γ-LiBO₂ by DFT (r2SCAN) => self-trapped hole (STH) binding energy 0.90 eV, hole polaron level above the VBM 2.57 eV
GaAlSiO₅ (No. 2) by DFT (r2SCAN) => self-trapped hole (STH) binding energy 0.67 eV, hole polaron level above the VBM 2.26 eV